With DD-PBE0 on HSE06 geometries, we obtain for Fe on Ga's site in InGaZnO4 (space group P2/m) (Ga and Zn ordered in rows, charge +1, spin 2, about Cs symmetry) a net spin on all the Fe atoms of 3.58 electrons, a net spin on all the Ga atoms of 0.02 electrons, a net spin on all the In atoms of 0.01 electrons, a net spin on all the O atoms of 0.37 electrons and a net spin on all the Zn atoms of 0.03 electrons.